Calculated properties

## tetragonal ordered Sr₀.₅Ba₀.₅Hf₀.₅Ti₀.₅O₃ in P4/mmm, tetragonal
MACE-MPA-0 (machine-learned potential) results
volume: 14 Å3/atom